{"compound": "dimerized Si(100)-(2×1) with one terminal Si-F bond per dimer atom", "system": "etch step (*Ge)2(*GeF)SiF + HF(g) → (*Ge)(*GeF)SiF2 + *GeH (HF breaking the Si-Ge back bond; Ge in place of three of the site's Si neighbours), simulation cell of 1.18 nm²", "method": "r²SCAN+rVV10", "remark": "not checked against measurements", "E_ads = E(surface + reactant) − E(surface) − E(reactant) [eV]": -0.42, "product energy minus the sum of the isolated reactant energies [eV]": -0.72}
{"compound": "amorphous SiO2 with 4.1 OH groups per square nanometer", "system": "reaction (O)2HfCl2* + H2O → (O)2HfCl(OH)* + HCl (co-reactant's ligand exchange; following O-H* + HfCl4 → O-HfCl3* + HCl and then O-H* + O-HfCl3* → (O)2HfCl2* + HCl; the grafted Hf is bonded to two O and one OH of the surface), A = 1.45 nm² per surface cell", "method": "HSE06-D3(BJ)//r²SCAN+rVV10", "remark": "not checked against measurements; one patch of a glass that a learned potential made", "adsorption energy before reaction, E(adsorbed) − E(separated) [eV]": -1.08, "reaction energy after desorption of the gaseous product, relative to the separated reactants [eV]": 0.39, "energy of reaction from isolated reactants to isolated products, at the best site identified [eV]": 0.32, "reaction energy ΔE, separated reactants → adsorbed products (before desorption) [eV]": -0.12, "E_des (product) [eV]": 0.51}